Calculated properties

Formula & System & Functional & d(H–H) in the adsorbate [Å] \\
\hline
H2 adsorbed on Si-terminated NiSi2(111) precovered with 13.0 Si per nm² & 1.15 nm² cell & rev-vdW-DF2 & 0.75 \\
H₂ adsorbate on RhSi(011) in the MnP structure type (axis setting b < a < c), Si-terminated and precovered with 15.2 H atoms per nm² & 1.58 nm² surface supercell & rev-vdW-DF2 & 0.75 \\